Simulation summary

Formula & Space group & Functional & Remark & Net magnetic moment [μB/atom] \\
\hline
Sc2B3C3 & No. 193 & r²SCAN & - & 0.00 \\
SrTi15C12O6 & No. 162 & r²SCAN & - & 0.00 \\
WIr3 & No. 59 & r²SCAN & - & 0.00 \\
LiNb2S4 & No. 12 & r2SCAN+rVV10 & the magnetic order is undecided & 0.00 \\
NaBiTiO4 & P21/c & r2SCANh & - & 0.00 \\
CoBe2 & No. 65 & r²SCAN & - & 0.00 \\
Al2HfO5 & No. 10 & r²SCAN & - & 0.00 \\
MgSe & Pm-3n & r²SCAN & - & 0.00 \\
Ba4Al6O13 & No. 217 & r²SCAN & - & 0.00 \\
Mg9Zn2As4Te5 & R-3m & r2SCAN+rVV10 & - & 0.00 \\
ZnBe3Se4 & No. 6 & r2SCAN+rVV10 & - & 0.00 \\
CdZn2GeAs2S2 & I-4m2 & r²SCAN & - & 0.00 \\